Computed values

PBEsol run on scandium tantalate (ScTaO4) (space group Cmmm), +1% uniaxial strain along [010] finished: average volume per atom = 11.9 A^3/atom
rSCAN run on Zr2Co2Ni (space group Immm), +1.6% biaxial strain in the (001) plane finished: calculated energy band gap = 0.00 eV
rVV10 run on C6H6N2O2 (space group Pna21), at 4 GPa (remark: doubtful: the cell may not be fully relaxed; without LO-TO splitting) finished: highest optical phonon frequency at Γ = 3355 cm-1
r2SCAN run on ordered Sc0.5In0.5N (space group P3m1), -1.2% uniaxial strain along [0001] finished: harmonic average of the effective mass of holes over crystal directions = 0.604 mₑ, strain energy per atom = 0.260 meV per atom, uniaxial stress (+ tensile, − compressive) = -0.285 GPa
PBEsol run on Fe3CoPt2 (space group C2/m) finished: density of states within about 0.2 eV of the Fermi energy = 0.955 states/eV per atom, spin polarization P close to the Fermi level = -39.88 %, arithmetic mean of the Voigt and Reuss shear moduli = 87.46 GPa, Young's modulus (Voigt–Reuss–Hill average) = 231.4 GPa, largest atomic spin magnetic moment = 2.772 μ_B, Poisson's ratio from the Hill-averaged bulk and shear moduli = 0.323
PET-MAD-S 1.6 (machine-learned potential) run on CaYSe2 (space group R-3m), +3% biaxial strain in the (0001) plane finished: average volume per atom = 25.6 A^3/atom
LDA run on Co2Se (space group Cmcm) finished: magnetic moment = 0.65 μB per atom
r2SCAN run on Sr8RuPtO12 (space group R-3) finished: E_form = -2.57 eV/atom